r2SCAN meta-GGA predicts that a near-interfacial germanium vacancy in a SiO₂/Si₀.₅Ge₀.₅ heterostructure ((001) orientation, Si₀.₅Ge₀.₅ strained to match Si) (2.0 Å from interface 2 on the Si₀.₅Ge₀.₅ side, at a site with 1 Ge and 3 Si nearest neighbours) (remark: one site in one model; one charge is only metastable; the defect moves or rebonds away from this site; includes a wider rearrangement of the stack; not converged with the cell's size; the same calculation in HSE06 missed its lab check) has an E_t − E_v (+1/0), Si₀.₅Ge₀.₅ of -1.03 eV and an E_t − E_v (0/-1), Si₀.₅Ge₀.₅ of 0.69 eV.